## In3GaO6 (R3)
r2SCAN+D3(BJ)-ATM results
volume per atom: 12 Å³ per atom

## cubic MgS2 (Pa-3, no. 205)
BLYP results
heat of formation: -1.0 eV/atom

## orthorhombic WN (Pnma, no. 62)
HISS results
electronic DOS in a window of about ±0.2 eV centered on the Fermi energy: 0.256 states/eV per atom

## hexagonal ordered Zr2CTe0.5Se0.5 (P-6m2, no. 187)
DFT (PBEsol) results
lowest optical phonon frequency at Γ (imaginary shown as negative): 97.59 cm⁻¹
basal-plane resistivity due to electron-phonon scattering at 300 K: 15.06 μΩ·cm
300 K lattice-scattering resistivity along c: 25.34 μΩ·cm
λ: 0.173
electron mean free path λ (300 K): 18.69 nm

## cubic Au2Sb (Fm-3m, no. 225)
r2SCAN meta-GGA results
electronic DOS in a window of about ±0.2 eV centered on the Fermi energy: 0.339 states/eV per atom
mean carrier speed at the Fermi energy: 8.998 10⁵ m/s

## cubic TaTlSr2O6 (Fm-3m, no. 225)
HSE06 hybrid DFT results
heat of formation: -2.4 eV/atom

## tetragonal Pt2LaSi2 (I4/mmm, no. 139)
r2SCAN meta-GGA results
calculated density: 10.59 g/cm3
avg. NN distance rNN: 2.639 Å
lattice parameter a: 4.293 Å
lattice constant c: 9.958 Å
avg. NN distance at the Pt site (4 neighbors): 2.485 Å

## Al5P3Sb2 (Imm2)
HISS results
theoretical energy gap: 1.1 eV

## hexagonal CuMgP (P63mc, no. 186)
DFT-LDA results
lowest optical phonon frequency at Γ (imaginary shown as negative): 119.2 cm⁻¹

## orthorhombic MgBaSe2 (Cmcm, no. 63)
DFT (PBEsol) results
direction-averaged hole mass mh (harmonic mean): 0.507 m₀

## tetragonal Er2AsO2 (I4/mmm, no. 139)
mBEEF results
magnetic moment: 1.2 Bohr magnetons per atom

## L12 VNi3 (Pm-3m)
MS1 results
heat of formation: -0.2 eV/atom

## cubic TaHf3C (Pm-3m, no. 221)
r2SCAN meta-GGA results
calculated density: 13.34 g/cm3
avg. NN distance rNN: 2.432 Å
lattice parameter a: 4.493 Å
avg. NN distance at the Hf site (2 neighbors): 2.246 Å

## tetragonal Cu2S (P43212, no. 96)
DFT (PBEsol) results
lowest optical phonon frequency at Γ (imaginary shown as negative): 53.09 cm⁻¹
direction-averaged lattice contribution to the thermal conductivity at 300 K: 1.420 W/mK
lattice thermal conductivity perpendicular to the c axis at 300 K: 1.528 W/mK
c-axis phonon thermal conductivity κph at T = 300 K: 1.204 W/mK
average κL at 300 K (isotopically pure): 1.423 W/mK
measured: Cu2S (phase not stated): thermal conductivity 0.00418 W/(cm K), or 0.418 W/(m K) (293.2 K, electrical conductivity 370 S/cm), thermal conductivity 0.00418 W/(cm K) (293.2 K)

## trigonal Ag2Pd2MgBa (P-3m1, no. 164)
HSE06 hybrid DFT results
theoretical energy gap: 0.0 eV

## monoclinic SnSrS2 (Cm, no. 8)
mBJ results
direction-averaged hole mass mh (harmonic mean): 0.192 m₀